Calculated properties

compound; space group; theory; formation energy from the elements [eV per atom]
MoCoAs; Pnma, orthorhombic; r2SCAN; -0.12
CsPb(CO₃)₂; C2/c, monoclinic; r2SCAN; -1.49